Computed values

Calculations on the bcc Mo Σ13 (431)[-111] symmetric tilt grain boundary containing Sc (Γ = 1/1.01 atoms/nm²) with r²SCAN (remark: only its sign was checked against measurements) yield a Rice-Wang ΔW_sep per solute, most favorable free-surface site on either side of the fracture (< 0 embrittling) of -0.54 eV and an areal change in separation energy caused by the solute, for the most favorable site on either fracture surface of -0.09 J/m².

Calculations on Mn substituting for Al at the Σ11 (113)[1-10] symmetric tilt grain boundary in L12 Al3Sc (one solute atom per 1.11 nm²) with r²SCAN (remark: not checked against measurements) yield a solute-induced change in the work of separation per solute atom in the Rice-Wang model, solute staying where cleavage leaves it (negative = embrittling) of 0.73 eV, a change in the Griffith work of interfacial separation due to the solute (solute left at the site where cleavage finds it) of 0.11 J/m² and a free surface segregation energy E_seg (bulk Al3Sc substitutional reference, solute not moved from its as-cleaved site, exothermic negative) of 0.65 eV.

With PBEsol, we obtain for Cu_Sc at the Al3Sc(111)//Ru(0001) CSL interface (solute coverage 1 atom per 0.87 nm², 3:13 coincidence cell, 16.1° rotation, Ru strained 2.7% and 2.7%) (remark: the same calculation in r2SCAN missed its lab check; an idealized interface, with no sites tried inside the Ru; the conductor would break within itself first) a Rice-Wang embrittlement energy per solute atom, signed negative for embrittlers and positive for cohesion enhancers, solute ending up on the Ru fracture surface of 1.89 eV.

With RPBE, we obtain for Pd at the coincidence interface of Rh(111) with β-Si3N4(0001) (one solute atom per 1.56 nm², matched at 25:3 surface cells, rotated by 30°, Si3N4 strained by 2% and 2%) (remark: the same calculation in r2SCAN missed its lab check; an idealized interface, with no sites tried inside the Si3N4; the fracture surfaces are metastable) a Rice-Wang embrittlement energy per solute atom, signed negative for embrittlers and positive for cohesion enhancers, solute ending up on the Rh fracture surface of 0.03 eV.

With r²SCAN, we obtain for Si at the coherent Ir(111)/Ru(0001) interface (solute coverage 1 atom per 0.77 nm², 1:1 coincidence cell, 0° rotation, Ru strained 0.5% and 0.5%) (remark: this method missed its lab check; an idealized interface, with no sites tried inside the Ru; the conductor would break within itself first) a Rice-Wang embrittlement energy per solute atom, signed negative for embrittlers and positive for cohesion enhancers, solute ending up on the Ru fracture surface of -0.67 eV and a change in work of separation per unit area (solute on the Ru fracture surface) of -0.14 J/m².

With RPBE, we obtain for Mg segregant at the Ti-terminated Ru(0001)/TiN(111) coincidence interface (areal solute density 1/1.01 nm⁻², commensurate 16:13 surface cells, θ = 13.9°, ε(TiN) = 0.3%, 0.3%) (remark: the same calculation in r2SCAN missed its lab check; an idealized interface, with no sites tried inside the TiN; the conductor would break within itself first) a Rice-Wang embrittlement energy per solute atom, signed negative for embrittlers and positive for cohesion enhancers, solute ending up on the Ru fracture surface of -1.28 eV.

With RPBE, we obtain for Zn-segregated Mo(110)/Ti(0001) coincidence interface (solute coverage 1 atom per 1.05 nm², 15:14 coincidence cell, 0.4° rotation, Ti strained 1.4% and -0.6%) (remark: the same calculation in r2SCAN missed its lab check; an idealized interface, with no sites tried inside the Ti; the partner has distorted; may depend strongly on the coverage; the host has moments that may be an artifact) a Rice-Wang embrittlement energy per solute atom, signed negative for embrittlers and positive for cohesion enhancers, solute ending up on the Ti fracture surface of 0.07 eV.

With PBEsol, we obtain for Cr at the coincidence interface of Cu(111) with N-terminated TiN(111) (one solute atom per 0.66 nm², matched at 4:3 surface cells, rotated by 30°, TiN strained by -2.4% and -2.4%) (remark: the same calculation in r2SCAN missed its lab check; an idealized interface, with no sites tried inside the TiN; the two sides sheared, so it depends on the coverage) a Rice-Wang change in work of separation per solute atom, solute on the TiN fracture surface (negative if embrittling) of -1.32 eV.

With RPBE, we obtain for W substituting for Ti at the coincidence interface of C54 TiSi2(001) with Ru(0001) (one solute atom per 0.79 nm², matched at 1:3 surface cells, rotated by 29.9°, Ru strained by 2% and 1.4%, with a the shortest axis and c the longest) (remark: the same calculation in r2SCAN missed its lab check; an idealized interface, with no sites tried inside the Ru; the conductor would break within itself first) a Rice-Wang change in work of separation per solute atom, solute on the TiSi2 fracture surface (negative if embrittling) of 0.00 eV.

With r²SCAN, we obtain for the Si→S substitution at the coincident-site-lattice interface of C54 TiSi2(001) and 2H (wurtzite) AlN(000-1) with N termination (1 solute atom/0.79 nm², supercell matching 4:9 surface cells, rotation θ = 0.1°, ε(AlN) = 2.5%, 1.9%, with a < b < c) (remark: this method missed its lab check; an idealized interface, with no sites tried inside the AlN; may depend strongly on the coverage; the conductor would break within itself first; the fracture surfaces are metastable) a Rice-Wang change in work of separation per solute atom, solute on the TiSi2 fracture surface (negative if embrittling) of -1.57 eV and a ΔW_sep/A, solute on the TiSi2 fracture surface of -0.32 J/m².

Calculations on Nb at the fcc Ir Σ5 (210)[001] symmetric tilt GB (Γ = 1/0.83 atoms/nm²) with PBEsol (remark: only its sign in r2SCAN was checked against measurements; the fracture surfaces are metastable) yield a Rice-Wang ΔW_sep per solute, most favorable free-surface site on either side of the fracture (< 0 embrittling) of -0.02 eV.

With PBEsol, we obtain for palladium at the Σ7 (321)[-111] symmetric tilt grain boundary in fcc copper (Γ = 1/0.96 atoms/nm²) (remark: only its sign in r2SCAN was checked against measurements) a solute-induced change in the work of separation per solute atom in the Rice-Wang model, solute staying where cleavage leaves it (negative = embrittling) of 0.22 eV.